Within ωB97M-V/SMD//B3LYP-D4 with 12 explicit outer waters, the aqueous half-reaction [WO(OH)(H2O)4]²⁺ + e⁻ ⇌ [W(OH)3(H2O)3]⁺ (remark: the method's mean absolute error on like measurements is 0.19 V) is found to have an E⁰ vs. standard hydrogen electrode of -0.72 V.

Within binary-encounter-Bethe (BEB) theory on Hartree-Fock orbitals with an ωB97M-V threshold, gaseous AsCl2(NEt2) (name: dichloro(diethylamino)arsine) (remark: not checked against measurements) is found to have a σ_max (total electron-impact ionization) of 21.9 Å² and a peak position of the electron-impact ionization cross section of 73 eV.

the Ru_Si substitutional defect at the (110) twin boundary in MnP-type NiSi (one solute per 0.68 nm² of boundary area) was studied in DFT-PBEsol (remark: not checked against measurements; a lower, rearranged form isn't counted; the fracture surfaces are metastable), where its change in Griffith work of interfacial separation per solute atom (Rice-Wang, negative if embrittling), solute kept at the site where cleavage finds it equals -0.64 eV.

the second transition state in the aqueous oxidation of the Si-Ge bond of Si(GeH3)(OH)2-GeH3 (a cluster model of SiGe) by H2O2 with H3O⁺ (3 further explicit waters, etchant at 1 mol/L, its parts already together, multistep oxidation; at this point: Ge-O forms, Si-Ge breaks, O-O breaks and H transfer) was studied in B3LYP-D4/C-PCM, where its Si-Ge bond distance (bond to the leaving group) equals 2.511 angstrom and its magnitude of the imaginary frequency ν‡ equals 390 cm-1.